{"formula": "α-cristobalite SiO2(101) at a surface fluorine density of 4.9 nm⁻²", "case": "reaction Si* + F* + Hhfac(g) → Si(hfac)* + HF(g) at a top Si atom (originally bonded to 3 O and 1 F), surface unit cell of 1.63 nm²", "xc": "RPBE//r²SCAN+rVV10", "remark": "not checked against measurements", "reaction energy of the ligand's uptake [eV]": 1.35}
{"formula": "amorphous AlOF", "case": "reaction Al(acac)2* + F* + Sn(acac)2(g) → Al(acac)3* + SnF(acac)(g) at a top Al atom (originally bonded to 4 F and 2 O), on a reconstructed surface, cell area 1.39 nm²", "xc": "HSE06-D3(BJ)//r²SCAN+rVV10", "remark": "not checked against measurements; a state may be metastable; crowded by its periodic images; one site of one small amorphous model", "reaction energy of the ligand's uptake [eV]": 1.28}
{"formula": "(110) CuCl", "case": "reaction Cu* + Cl* + NH3(g) → Cu(NH2)* + HCl(g) at a top Cu atom (originally bonded to 3 Cl), surface unit cell of 1.60 nm²", "xc": "r²SCAN+rVV10", "remark": "not checked against measurements; the whole slab distorted, so it may not be the real surface", "reaction energy of the ligand's uptake [eV]": 0.84}
{"formula": "amorphous AlF3", "case": "reaction Al(CH3)* + F* + Al(CH3)3(g) → Al(CH3)2* + AlF(CH3)2(g) at a top Al atom (originally bonded to 5 F), surface unit cell of 1.39 nm²", "xc": "RPBE//r²SCAN+rVV10", "remark": "not checked against measurements; a state may be metastable; one site of one small amorphous model", "reaction energy of the ligand's uptake [eV]": 1.08}
{"formula": "fivefold site of ScF3(100)", "case": "reaction Sc* + F* + HBr(g) → ScBr* + HF(g) at a top Sc atom (originally bonded to 5 F), surface unit cell of 1.62 nm²", "xc": "ωB97M-V//r²SCAN+rVV10", "remark": "not checked against measurements", "reaction energy of the ligand's uptake [eV]": -0.09}
{"formula": "(100) HfF4", "case": "reaction Hf(acac)3* + F* + Hacac(g) → Hf(acac)4* + HF(g) at a top Hf atom (originally bonded to 6 F), surface unit cell of 1.52 nm²", "xc": "ωB97M-V//r²SCAN+rVV10", "remark": "not checked against measurements; a state may be metastable; crowded by its periodic images", "reaction energy of the ligand's uptake [eV]": 0.68}
{"formula": "(-111) face of β-ZrF4", "case": "reaction Zr* + F* + HI(g) → ZrI* + HF(g) at a top Zr atom (originally bonded to 6 F), surface unit cell of 1.80 nm²", "xc": "RPBE//r²SCAN+rVV10", "remark": "not checked against measurements", "reaction energy of the ligand's uptake [eV]": 0.52}
{"formula": "HfO2(-111) (monoclinic, chlorinated surface, 9.2 Cl/nm²)", "case": "reaction Hf(OCH3)3* + Cl* + CH3OH(g) → Hf(OCH3)4* + HCl(g) at a top Hf atom (originally bonded to 4 O and 3 Cl), surface unit cell of 1.31 nm²", "xc": "rev-vdW-DF2//r²SCAN+rVV10", "remark": "not checked against measurements; a state may be metastable; includes the strain of a crowded layer; may include a rearrangement of the surface", "reaction energy of the ligand's uptake [eV]": -0.03}
{"formula": "(110) NiF2", "case": "reaction Ni* + F* + HCl(g) → NiCl* + HF(g) at a top Ni atom (originally bonded to 5 F), surface unit cell of 1.20 nm²", "xc": "ωB97M-V//r²SCAN+rVV10", "remark": "not checked against measurements; a state may be metastable", "reaction energy of the ligand's uptake [eV]": 0.06}
{"formula": "amorphous HfF4", "case": "reaction Hf(py)* + pyridine(g) → Hf(py)2* (py = pyridine) at a top Hf atom (originally bonded to 6 F), surface unit cell of 1.39 nm²", "xc": "HSE06-D3(BJ)//r²SCAN+rVV10", "remark": "not checked against measurements; a state may be metastable; one site of one small amorphous model", "reaction energy of the ligand's uptake [eV]": -0.96}
{"formula": "(001) SnF4", "case": "reaction Sn(acac)3* + F* + Sn(acac)2(g) → Sn(acac)4* + SnF(acac)(g) at a top Sn atom (originally bonded to 6 F), surface unit cell of 1.65 nm²", "xc": "ωB97M-V//r²SCAN+rVV10", "remark": "not checked against measurements; a state is an ion pair, not a neutral adsorbed molecule; a state may be metastable; crowded by its periodic images", "reaction energy of the ligand's uptake [eV]": -0.01}
{"formula": "F-terminated β-Ga2O3(010) (11.6 F/nm²)", "case": "reaction Ga(CO)* + CO(g) → Ga(CO)2* at a top Ga atom (originally bonded to 3 F and 2 O), surface unit cell of 1.37 nm²", "xc": "rev-vdW-DF2//r²SCAN+rVV10", "remark": "not checked against measurements; a state may be metastable; the surface is metastable, as it has a lower form", "reaction energy of the ligand's uptake [eV]": 0.32}
{"formula": "amorphous HfOF2", "case": "reaction Hf* + F* + SiCl4(g) → HfCl* + SiFCl3(g) at a top Hf atom (originally bonded to 6 F), 1.39 nm² cell", "xc": "r²SCAN+rVV10", "remark": "not checked against measurements; one site of one small amorphous model", "reaction energy of the ligand's uptake [eV]": -0.28}
{"formula": "YF3(010)", "case": "reaction Y* + F* + SiI4(g) → YI* + SiFI3(g) at a top Y atom (originally bonded to 8 F), 1.66 nm² cell", "xc": "ωB97M-V//r²SCAN+rVV10", "remark": "not checked against measurements", "reaction energy of the ligand's uptake [eV]": -0.46}
{"formula": "fluorinated wurtzite ZnO(10-10), with 11.9 F per nm²", "case": "reaction Zn* + en(g) → Zn(en)* (en = ethylenediamine) at a top Zn atom (originally bonded to 4 F and 1 O), 1.34 nm² cell", "xc": "ωB97M-V//r²SCAN+rVV10", "remark": "not checked against measurements; the surface is metastable, as it has a lower form", "reaction energy of the ligand's uptake [eV]": -2.10}
{"formula": "ZrO2(-111) (monoclinic phase, bare surface)", "case": "reaction Zr(CF3COO)* + CF3COOH(g) → Zr(CF3COO)2* + H* (on O) at a top Zr atom (originally bonded to 6 O), surface unit cell of 1.33 nm²", "xc": "RPBE//r²SCAN+rVV10", "remark": "not checked against measurements; a state may be metastable", "reaction energy of the ligand's uptake [eV]": -0.53}
{"formula": "ZnF2(110) with one added ZnF2 unit", "case": "reaction Zn(hfac)* + F* + Hhfac(g) → Zn(hfac)2* + HF(g) at the added Zn atom (originally bonded to 5 F), 1.65 nm² cell", "xc": "RPBE//r²SCAN+rVV10", "remark": "not checked against measurements", "reaction energy of the ligand's uptake [eV]": 0.99}
{"formula": "F/NH-terminated β-Si3N4(0001) (6.0 F/nm², 6.0 NH/nm²)", "case": "reaction Si* + F* + SiH4(g) → SiH* + SiH3F(g) at a top Si atom (originally bonded to 3 N and 1 F), surface unit cell of 1.50 nm²", "xc": "r²SCAN+rVV10", "remark": "not checked against measurements", "reaction energy of the ligand's uptake [eV]": 0.43}
{"formula": "GaF3(01-12) surface at a six-coordinate site", "case": "reaction GaCl* + F* + HCl(g) → GaCl2* + HF(g) at a top Ga atom (originally bonded to 6 F), surface unit cell of 2.01 nm²", "xc": "ωB97M-V//r²SCAN+rVV10", "remark": "not checked against measurements; a state may be metastable", "reaction energy of the ligand's uptake [eV]": 0.19}
{"formula": "fluorinated bixbyite In2O3(111), with 3.4 F per nm²", "case": "reaction In* + F* + Hhfac(g) → In(hfac)* + HF(g) at a top In atom (originally bonded to 3 O and 3 F), 1.78 nm² cell", "xc": "ωB97M-V//r²SCAN+rVV10", "remark": "not checked against measurements; a state may be metastable", "reaction energy of the ligand's uptake [eV]": -0.11}
{"formula": "unpassivated MgO(100) surface", "case": "reaction Mg* + CH3OH(g) → Mg(OCH3)* + H* (on O) at a top Mg atom (originally bonded to 5 O), surface unit cell of 1.41 nm²", "xc": "RPBE//r²SCAN+rVV10", "remark": "not checked against measurements; a state may be metastable", "reaction energy of the ligand's uptake [eV]": 0.85}
{"formula": "Co(0001) with a single adatom", "case": "reaction Co(CO)3* + CO(g) → Co(CO)4* at the added Co atom (originally bonded to 3 Co), surface unit cell of 1.31 nm²", "xc": "RPBE//r²SCAN+rVV10", "remark": "not checked against measurements; a state may be metastable", "reaction energy of the ligand's uptake [eV]": -0.99}
{"formula": "anatase TiO2(101) without adsorbates", "case": "reaction Ti* + Hacac(g) → Ti(acac)* + H* (on O) at a top Ti atom (originally bonded to 5 O), surface unit cell of 1.55 nm²", "xc": "ωB97M-V//r²SCAN+rVV10", "remark": "not checked against measurements", "reaction energy of the ligand's uptake [eV]": -1.55}
{"formula": "Al2O3(0001) (α phase, bare surface)", "case": "reaction Al(hfac)2* + Hhfac(g) → Al(hfac)3* + H* (on O) at a top Al atom (originally bonded to 3 O), surface unit cell of 1.37 nm²", "xc": "r²SCAN+rVV10", "remark": "not checked against measurements; a state may be metastable; crowded by its periodic images", "reaction energy of the ligand's uptake [eV]": -2.53}